DFT results

According to ωB97X-D3(BJ), the reactant complex of the gas-phase ligand exchange Ir(EtCp)(chd) + AlCl3 → Ir(chd)Cl + Al(EtCp)Cl2 (singlet; chd: 1,3-cyclohexadiene) has a S − ΣS(free reactants) at 298 K, 1 bar of -175.5 J/(mol K) and a Hirshfeld charge of the first reactant fragment of 0.32 e.
According to ωB97X-D3(BJ), the reactant complex of the gas-phase reaction HfCpCl3 + SiF(OSiH3)3 → HfCpCl2F + SiCl(OSiH3)3 (singlet; second reactant: a molecular model of a fluoride; surface modeled: silica) has a S − ΣS(free reactants) at 298 K, 1 bar of -203.2 J/(mol K) and a Hirshfeld charge of the first reactant fragment of -0.02 e.
According to ωB97X-D3(BJ), the product complex of the gas-phase ligand exchange Rh(acac)(cod) + BH3 → RhH(cod) + BH2OC(CH3)(CHC(CH3)(O)) (singlet; acac: acetylacetonate, cod: 1,5-cyclooctadiene) has a S − ΣS(free reactants) at 298 K, 1 bar of -184.0 J/(mol K), a r_Rh–B (extra reactant–reactant bond) of 2.58 angstrom, a MBO of the extra Rh–B bond between the two reactants of 0.22, a r_Rh–H (extra reactant–reactant bond) of 1.68 angstrom, a MBO of the extra Rh–H bond between the two reactants of 0.47 and a Hirshfeld charge of the first reactant fragment of 0.07 e.
At the ωB97X-D3(BJ) level, the product complex (PC) for the ligand exchange MoOF4(g) + SiH(CH3)3(g) → MoH(O)F3(g) + SiF(CH3)3(g) (singlet) shows a S − ΣS(free reactants) at 298 K, 1 bar of -140.2 J/(mol K) and a Hirshfeld charge of the first reactant fragment of -0.18 e.
At the ωB97X-D3(BJ) level, the product complex of the gas-phase ligand exchange Nb((CH3)3CN)(N(CH3)2)3 + AlH3 → NbH((CH3)3CN)(N(CH3)2)2 + AlH2(N(CH3)2) (singlet) shows a S − ΣS(free reactants) at 298 K, 1 bar of -179.7 J/(mol K), a r_N–Al (extra reactant–reactant bond) of 1.93 angstrom, a MBO of the extra N–Al bond between the two reactants of 0.64 and a Hirshfeld charge of the first reactant fragment of 0.22 e.
At the ωB97X-D3(BJ) level, an intermediate of the gas-phase ligand exchange TaBr5 + Al(CH3)2Cl → TaBr4Cl + Al(CH3)2Br (singlet, with both the old and the new bonds) shows a S − ΣS(free reactants) at 298 K, 1 bar of -183.5 J/(mol K) and a Hirshfeld charge of the first reactant fragment of 0.03 e.
At the ωB97X-D3(BJ) level, an intermediate of the gas-phase ligand exchange Al(N(CH3)2)3 + BH3 → AlH(N(CH3)2)2 + BH2N(CH3)2 (singlet, with both the old and the new bonds) shows a S − ΣS(free reactants) at 298 K, 1 bar of -149.6 J/(mol K), a r_Al–B (extra reactant–reactant bond) of 2.31 angstrom, a MBO of the extra Al–B bond between the two reactants of 0.23 and a Hirshfeld charge of the first reactant fragment of 0.22 e.
At the ωB97X-D3(BJ) level, the encounter complex for gas-phase conversion of RuF5 and SiH2Cl2 into RuClF4 and SiH2ClF by ligand exchange (quartet) shows a S − ΣS(free reactants) at 298 K, 1 bar of -159.0 J/(mol K), a Hirshfeld charge of the first reactant fragment of -0.22 e and a sum of atomic spin populations over the first reactant of 3.00.